Simulation summary

Within r2SCAN, Ga1 Pd1 Sm1 (No. 62) is found to have a volumetric mass density of 8.91 g/cm³, a decomposition energy (negative if stable) of -32 meV per atom and a D(EF) of 0.56 per eV per atom.